formula  symmetry  theory  volume [Å^3/atom]
Sr2Ti2SnO8  #12  DFT-HSE06  13.9